We ran HSE on MnW<sub>2</sub>Co<sub>3</sub>Pt<sub>3</sub>Ni<sub>3</sub> (space group No. 2) (remark: doubtful) and found that its mixing enthalpy with respect to Pmmm MnCoPtNi and Pmmm WCoPtNi is -182.7 meV atom⁻¹.